First-principles data

| compound | symmetry | functional | magnetic moment [μ_B/atom] |
|---|---|---|---|
| MnPt₂AsF₃ | Imma, #74 | r2SCAN+rVV10 | 0.00 |
| intermetallic RuCuZn₂ | I4/mmm, #139 | DFT (r2SCAN) | 0.00 |